Calculated properties

## ordered InSe₀.₇₅S₀.₂₅ [P3m1]
PBEsol+D3 results
direction-averaged hole mass m_h (harmonic mean): 0.147 m_e

## Ge3 N8 Zr3 [R3]
PBEsol results
remark: doubtful
direction-averaged hole mass m_h (harmonic mean): 2.455 m_e

## cubic barium hafnium sulfide
PBEsol results
direction-averaged hole mass m_h (harmonic mean): 0.550 m_e
polycrystalline shear modulus in the Voigt-Reuss-Hill approximation: 45.60 GPa
Hill Young's modulus E_H: 115.7 GPa
ΔE relative to P4mm: 0.00 meV per atom
VRH Poisson's ratio: 0.269

## ordered Sn₀.₁₂₅Si₀.₈₇₅ [I4̄2m]
PBEsol results
direction-averaged hole mass m_h (harmonic mean): 0.195 m_e

## Mg1 O6 Sn5 [P4mm], (001)-plane biaxial strain: +0.75%
r2SCAN+D3(BJ) results
direction-averaged hole mass m_h (harmonic mean): 1.266 m_e
E_strain: 1.017 meV per atom
mean in-plane stress σ_∥ (positive = tensile): 1.420 GPa

## Ba2 Bi1 O6 Ta1 [C2/m]
PBE results
remark: doubtful
direction-averaged hole mass m_h (harmonic mean): 0.435 m_e

## Cs2 I2 Ni3 P2 [Fmm2], at 0.5 gigapascals
PBEsol results
remark: doubtful
direction-averaged hole mass m_h (harmonic mean): 3.917 m_e

## Al2 Ga1 O6 Sc1 [R3], +0.5% axial strain in the [0001] direction
PBEsol results
remark: doubtful
direction-averaged hole mass m_h (harmonic mean): 2.295 m_e